Calculated properties

Crystal & Space group & System & Theory & Remark & Result \\
\hline
OH-terminated amorphous Al$_{2}$O$_{3}$ (7.2 OH nm⁻²) & - & reaction [C6H5N]H* + AlMe3 → [C6H5N]AlMe2* + CH4 (AlMe3 = trimethylaluminium) at a full inhibitor layer of aniline (bound by aniline + OH* → C6H6N* + H2O; 4.5 per nm²), less one molecule per cell,, surface cell area 1.11 nm², p = 10 Pa & transition-state theory on optB88-vdW//r2SCAN+rVV10 & not checked against measurements; one patch of a glass that a learned potential made; the slab has a lower form; with estimated vibrations & log10 of the net rate per site in s⁻¹ at 150 °C, ignoring competing reactions -1.7; log10 of the net rate per site in s⁻¹ at 250 °C, ignoring competing reactions -1.6; log10 of the net rate per site in s⁻¹ at 350 °C, ignoring competing reactions -1.7 \\
InGaZnO4 & P2/m & Sn on Ga's site next to interstitial O, Ga and Zn ordered in rows, charge -1, Cs symmetry, local vibrational mode: the 2nd highest of 2 found about its light atoms, mainly a stretch of Sn-O & r²SCAN & its lab check passed, but had no case like this; further local modes may be missing & change in harmonic vibrational frequency upon ¹⁸O labeling of the ¹⁶O atom of the defect -17.4 cm^-1 \\
densified amorphous SiO2 & - & one He atom, at one cell's lowest site, centred 2.76 Å from the nearest atom of the undisturbed glass, closest contact He to O 2.78 Å & r2SCAN+rVV10 & not checked against measurements; the glass is a bond-switching model & incorporation energy relative to the isolated gas species (negative if bound) -0.03 eV; ΔZPE of dissolution 0.02 eV \\
cubic Si & Fd-3m & (111)[11-2] shear superimposed on a constant hydrostatic tensile stress of 2 GPa, other stress components relaxed, stress and strain relative to the hydrostatic state & GGA-PBEsol & not checked against measurements & ideal shear strength τ$_{max}$ (first peak of true stress vs. strain) 7.03 GPa; shear strain (engineering) at peak stress 28 % \\
amorphous ternary oxide containing gallium and zinc in a mole ratio of 1 to 2 & - & hydroxyl's H at interstitial H (charge -1; with two electrons trapped on metals) & HSE06 on r2SCAN geometries & such values missed their lab check, which had only other elements; a learned potential made the glass; some sites may ionize in a larger cell; some sites include a lasting rearrangement of the glass; most sites are probably less stable than at charge +1 & average absolute value of C_Q(²H) across 8 sites 0.228 MHz; ²H quadrupole coupling e²qQ/h (C_Q), smallest magnitude among 8 sites 0.130 MHz; ²H nuclear quadrupole coupling constant C_Q (absolute value, maximum over 8 sites) 0.297 MHz; site-to-site variation in the absolute ²H quadrupole coupling constant C_Q (1σ, 8 sites) 0.066 MHz \\
orthorhombic YPd & Cmcm & orientation-averaged, single crystal, diffuse surface scattering (p = 0) & r2SCAN with spin–orbit coupling + a Boltzmann size-effect model & not checked against measurements; its bulk resistivity comes from a calculation that missed its lab check & resistivity at 295 K for a film thickness of 5 nm 33.4 μΩ-cm; resistivity at 295 K for a film thickness of 10 nm 25.6 μΩ-cm; resistivity at 295 K for a film thickness of 20 nm 21.6 μΩ-cm; resistivity at 295 K for a film thickness of 50 nm 19.2 μΩ-cm \\
fcc Rh(100) with one adsorbed C atom per cell & - & 116 Å² surface cell & r²SCAN & not checked against measurements & share of surface-reflected electrons that conserve k∥ 0.79; fraction of electrons reflected into a different band 0.31 \\
β-Si$_{3}$N$_{4}$ & - & Ta$_{i}$ defect, charge +3, spin 1, about S6 symmetry, nucleus: Ta with 6 N at 2.34 Å, part of the defect and with the most spin & r2SCAN on HSE06 geometries & - & spin density integrated over the atom's Voronoi cell 1.540 electrons \\
nitrogen interstitial in the subsurface region of Pt(111) & - & 4.2 N/nm² adlayer (2 per cell), weakest-bound atom placed in its most stable position 2.15 to 4.3 Å beneath the surface, all others adsorbed & rev-vdW-DF2 & - & height of N relative to the top atomic plane of the clean surface -2.80 Å; nearest-neighbor N–Pt distance 1.92 Å; d(N–N) to the nearest other atom of the adlayer 4.07 Å; net Bader charge of N -0.63 e \\
pristine Ir(111) & - & ordered monolayer of the carboxylic acid C19H38O2 (R-COOH → RCOO* + ½ H2, R = octadecyl), 2-molecule cell, 4.49 molecules/nm² & rev-vdW-DF2 & - & tail gauche bond count 0 per cell; average number of bonds formed with the substrate 2 per molecule; bond length ⟨r(O_mol–Ir_surf)⟩ 2.11 Å \\
interstitial H at the coincidence interface of tetragonal MoSi2(110) with Ti(0001) & - & one solute atom per 0.71 nm², matched at 4:9 surface cells, rotated by 0.1°, Ti strained by 2.8% and 2.5% & r²SCAN & not checked against measurements; an idealized interface, with no sites tried inside the Ti; the conductor would break within itself first & energy to move a solute from an interstitial site in bulk MoSi$_{2}$ to the MoSi$_{2}$ fracture surface (negative if bound) -1.53 eV \\
monoclinic HfO2 & P21/c & C on O's site next to Ta on Hf's site, charge +2, at a 3-fold site of O, C1 symmetry, local vibrational mode: the only one, mainly a stretch of O-C & HSE06 at r2SCAN's lattice & its lab check passed, but had no case like this & wave number within the harmonic approximation 964 cm^-1 \\
cubic Al & Fm-3m & freestanding 0.8 nm (100) film, 4-monolayer film, J ∥ [011], 300 K & RPBE on rescaled r2SCAN geometries & not checked against measurements & ballistic conductance per width G/W at -0.2 eV relative to the Fermi level 14.9 G₀/nm; ballistic conductance per width G/W at -0.1 eV relative to the Fermi level 15.4 G₀/nm; ballistic conductance per width G/W at +0.1 eV relative to the Fermi level 15.9 G₀/nm; ballistic conductance per width G/W at +0.2 eV relative to the Fermi level 16.1 G₀/nm \\
reaction Mo(C6H6)2* → Mo(cyclo[CCHCHCHCHCH])(C6H6)* + H* on Mo(110) & - & - & harmonic transition-state theory on RPBE//rev-vdW-DF2 & - & log₁₀ of the forward rate constant k$_{f}$ (s⁻¹) at 200 °C 7.2; log₁₀ of the forward rate constant k$_{f}$ (s⁻¹) at 300 °C 8.3; log₁₀ of the forward rate constant k$_{f}$ (s⁻¹) at 400 °C 9.0; log10 of the backward rate constant in site⁻¹ s⁻¹ at 300 °C and unit coverages -14.4; log10 γ at 300 °C, γ = reaction probability per gas-surface collision -6.2 \\
ZrN & Fm-3m & Ag migration by the vacancy mechanism, on Zr's site, paired with a vacancy of Zr & optB86b-vdW on r2SCAN geometries & the same calculation in r2SCAN missed its lab check & Q at fixed vacancy concentration 3.35 eV \\
gas-phase reaction Zr(MeCp)2Me(OMe) + H2O → Zr(MeCp)2(OH)(OMe) + CH4 & - & - & transition-state theory on r2SCAN-D4//PBE0-D3(BJ) & not checked against measurements; the barrier from the reactants' complex may be much higher & log10(k$_{obs}$/s⁻¹) under pseudo-first-order conditions, 100 Pa co-reactant, 200 °C -1.8; log10(k$_{obs}$/s⁻¹) under pseudo-first-order conditions, 100 Pa co-reactant, 300 °C -1.1; log10(k$_{obs}$/s⁻¹) under pseudo-first-order conditions, 100 Pa co-reactant, 400 °C -0.6 \\
bare Ru(0001) surface & - & (cyclopentadienyl)tris(dimethylamido)hafnium adsorbed on a full inhibitor layer of CF3COOH (bound by CF3COOH → C2O2F3* + ½ H2; 6.3 per nm²), less one molecule per cell,, A = 1.57 nm² per cell & transition-state theory on rev-vdW-DF2//r2SCAN+rVV10 & not checked against measurements; the adsorbed precursor is ionized, so this holds only at about one per cell; with estimated vibrations & Arrhenius parameter E$_{a}$ of molecular desorption at 250 °C 0.67 eV; log10 k$_{des}$ (k$_{des}$ in s⁻¹) for desorption of the intact molecule at 150 °C 11.1; log10 k$_{des}$ (k$_{des}$ in s⁻¹) for desorption of the intact molecule at 250 °C 12.7 \\
the gas-phase reaction Ir(MeCp)(CO)2 + NH3 → Ir(NH2)(CO)2 + MeCpH & - & - & PBE0-D3(BJ) & not checked against measurements & reaction enthalpy change, ΔH$_{rxn}$ (298 K) 153.6 kJ/mol; reaction entropy ΔS$_{r}$ (298 K, 1 bar) 28 J/(mol K) \\
interstitial Cl in amorphous In-Ga-Zn oxide (In:Ga:Zn = 3:2:1) & - & Fermi level at the conduction band minimum, against ½Cl2 & HISS & a learned potential made the glass; not checked against measurements & formation energy standard deviation among defect sites, charge -1 0.50 eV \\
bare W(110) surface & - & MoCl5 adsorbed on a full inhibitor layer of trimethoxy(phenyl)silane (bound by SiPh(OMe)3 → SiC9H13O3* + ½ H2; 1.3 per nm²), A = 1.48 nm² per cell & optB88-vdW//r2SCAN+rVV10 & not checked against measurements & molecular adsorption energy, E(surface + molecule) − E(surface) − E(molecule) -3.24 eV \\
Mo-substituted Hf$_{0.5}$Zr$_{0.5}$O$_{2}$ in the non-polar orthorhombic Pbcn structure with 12.5% dopant and 6.25% compensating vacancies, both on the cation sublattice & - & zero pressure, one Zr$_{14}$Hf$_{12}$Mo$_{4}$O$_{64}$ SQS & LDA & not checked against measurements & shortest pseudocubic lattice parameter 4.962 Å; intermediate axis length of the pseudocubic unit cell 5.049 Å; pseudocubic long-axis length 5.309 Å \\
reaction (Cp)* → cyclo[CCHCHCHCH]* + H* on Si-terminated C49-TiSi2(021) (axes a < c < b) & - & - & harmonic transition-state theory on r2SCAN+rVV10//rev-vdW-DF2 & the same calculation in rev-vdW-DF2 missed its lab check on barriers & log₁₀ of the forward rate constant k$_{f}$ (s⁻¹) at 200 °C 4.7; log₁₀ of the forward rate constant k$_{f}$ (s⁻¹) at 300 °C 6.2; log₁₀ of the forward rate constant k$_{f}$ (s⁻¹) at 400 °C 7.3; log10 of the backward rate constant in site⁻¹ s⁻¹ at 300 °C and unit coverages 2.4 \\
gas-phase negative ion formation via e⁻ + WCl$_{2}$Br → WClBr + Cl⁻ & - & - & ωB97M-V//ωB97X-D3(BJ) & not checked against measurements; a ground state's spin is unsure & thermodynamic threshold energy at 0 K 0.86 eV \\
ZrO$_{2}$:Ca (Pca2₁, 3.12% cation-site substitution, 1.56% of O sites vacant for charge balance) & - & (111) thin film, in-plane biaxial strain +1%, one Zr$_{31}$CaO$_{63}$ quasirandom supercell, homogeneous ferroelectric switching along the polar/spacer layer-exchange path & r2SCAN+rVV10 & not checked against measurements & polarization switching barrier 36.4 meV per formula unit; ΔE between final and initial polarization states, E$_{final}$ − E$_{initial}$, with dopants kept on their original sites 14.7 meV per formula unit; P$_{s}$ = ΔP/2 along the c axis 47.0 μC/cm2; out-of-plane spontaneous polarisation 27.1 μC/cm2 \\
w-Ga$_{0.75}$Sc$_{0.25}$N:Y with Y at 4.17% of cation sites & - & zero stress, single Ga$_{34}$Sc$_{12}$Y$_{2}$N$_{48}$ SQS, monodomain state & r²SCAN & the same calculation in r2SCAN+rVV10 missed its lab check & piezoelectric charge coefficient (d33) 10.5 pm/V; piezoelectric charge coefficient (d31) -4.1 pm/V; piezoelectric charge coefficient (d15) -3.4 pm/V; effective piezoelectric coefficient d33,f of a clamped film along c 6.56 pm/V \\
gas-phase DI channel e⁻ + RuO$_{2}$I$_{2}$ → 2e⁻ + RuOI$_{2}$⁺ + O & - & - & CCSD(T)//ωB97X-D3(BJ) & not checked against measurements; some of this molecule's thresholds have a large triples correction & thermodynamic threshold energy at 0 K 13.05 eV \\
gaseous AlH2(N(CH3)2) & - & 10 Pa in 100 Pa of N2 & unimolecular rate theory on CCSD(T)//PBE0-D3(BJ) & the same calculation in ωB97M-V missed its lab check on main-group rates & log10 of the total first-order rate constant for one-step unimolecular decomposition, in s⁻¹, at 100 °C -9.7; log10 of the total first-order rate constant for one-step unimolecular decomposition, in s⁻¹, at 200 °C -4.7; log10 of the total first-order rate constant for one-step unimolecular decomposition, in s⁻¹, at 300 °C -1.6; log10 of the total first-order rate constant for one-step unimolecular decomposition, in s⁻¹, at 400 °C 0.7; temperature at which the total single-step unimolecular decomposition rate constant reaches 0.01 s⁻¹ 285 °C \\
graphite(0001) surface & - & one impact of a neutral 14 eV Ar atom, at peak projectile force in an impact at 60° to the surface normal on a slab at 0 K, incoming line at perpendicular distances of 1.80 and 0.95 Å from two uppermost C atoms & RPBE on r2SCAN geometries & not checked against measurements; one trajectory, not a mean & potential energy relative to the slab at rest and the projectile at infinity 3.25 eV \\
reaction Ta(N(CH3)2)5* + H* → Ta(N(CH3)2)4* + HN(CH3)2* on Al-terminated Al3Ta(110) & - & - & RPBE//rev-vdW-DF2 & this method puts whole depositions too far uphill & Δ$_{r}$E for separately adsorbed species -0.79 eV \\
bare RuAl(110) & - & surface Ru atom (bonded to 6 Al and 4 Ru, and to S of the adsorbate; 0.2 Å above the adsorbate-free surface's top heavy atom) beside intact adsorbed thiophene, coverage 1.00 per nm² & r2SCAN ΔSCF on r2SCAN+rVV10 geometries & its lab check passed, but had no case like this; its calibration, in a metal, may not carry over; at best metastable, as a reacted form is lower & Ru 3d5/2 core-level binding energy (CLBE, Fermi-level reference, aligned to one measured peak) 278.90 eV \\
wurtzite ZnO & P63mc & Au on Zn's site, charge 0, spin 1/2, about Cs symmetry & DD-PBE0 on HSE06 geometries & - & total gold spin population 0.47 electrons; total oxygen spin population 0.49 electrons; total zinc spin population 0.04 electrons \\
As-substituted 2H-MoS$_{2}$ (P63/mmc, 1% of S replaced, N_As = 3.7×10²⁰ cm⁻³) & - & bulk layered material, ordered neutral dopants, lattice constants fixed at pristine r2SCAN+rVV10 values, SOC neglected & TASK on r2SCAN+rVV10 geometries & the same calculation in HSE06 missed its lab check & m*$_{opt}$ along c (rigid-band model of the undoped host at the same hole density) 0.874 m₀; rigid-band basal-plane (⊥ c) hole optical mass of the dopant-free host at the same carrier concentration 0.703 m₀ \\